the gas-phase dissociative ionization e⁻ + ClNO2 → ClNO⁺ (as loosely held pieces) + O + 2 e⁻ by CCSD(T)//ωB97X-D3(BJ) (remark: not checked against measurements) => minimum energy thermochemically required for the reaction at 0 K 13.37 eV
bare (100) face of TiN, reaction OctSH → C8H17S* + H* (by S-H scission, on the surface's metal atoms; OctSH = 1-octanethiol), 1.78 nm² slab cell, gas phase at 10 Pa by transition-state theory on optB88-vdW//r2SCAN+rVV10 (remark: r2SCAN+rVV10 missed its lab check on sticking probabilities; a structure isn't fully relaxed; crowded by its periodic images) => Arrhenius activation energy of the reaction from the adsorbed state at 250 °C 0.58 eV, log10 of the rate constant from the adsorbed state in s⁻¹ at 250 °C 7.6, log10 of the rate constant of the reverse reaction in s⁻¹ at 250 °C 4.6, log10 of the reactive sticking probability at 250 °C 0.0
interstitial O in a stack of monoclinic HfO2(010) between Mo(110) electrodes with 5.6 more O per nm², in monoclinic HfO$_{2}$, 6.4 Å from the outermost electrode plane at interface 1, 9.4×10¹³ cm⁻² by r2SCAN (remark: one site in one model; the defect moves or rebonds away from this site; includes a wider rearrangement of the stack; a lone defect's would differ; only one void was searched; not checked against measurements) => E$_{form}$ (E$_{F}$ = electrode Fermi level, μ referenced to molecular O$_{2}$) -2.15 eV
a-Al$_{2}$O$_{3}$ with a surface OH coverage of 7.2 per nm², reaction O-H* + WCl5 → O-WCl4* + HCl at a full inhibitor layer of acetylacetone (enol) (bound by Hacac + OH* → C5H7O2* + H2O; 3.6 per nm²), in-plane cell area 1.11 nm² by rev-vdW-DF2//r2SCAN+rVV10 (remark: not checked against measurements; a surface atom is drawn up, over an unknown barrier; one patch of a glass that a learned potential made; the slab has a lower form) => final-state energy with products adsorbed, relative to reactants at infinite separation -0.29 eV, reaction energy to the fully separated products, referenced to the separated reactants -0.13 eV